Computed values

With DFT-HSE06, we obtain for the nitrogen-zirconium pair (Nᵢ–Zr_Hf) in baddeleyite-type hafnium oxide (charge +2, spin 1/2, about C1 symmetry, nucleus: Hf with 7 O at 2.02 to 2.24 Å and 1 N at 2.59 Å, 2.59 Å from the atom with the most spin) (remark: the isotropic part lacks core polarization) a hafnium-177 hyperfine interaction tensor eigenvalue closest to zero of 10.1 MHz, an intermediate-magnitude principal value of the ¹⁷⁷Hf hyperfine tensor of 10.8 MHz and a ¹⁷⁷Hf principal hyperfine coupling constant (largest in magnitude) of 13.0 MHz.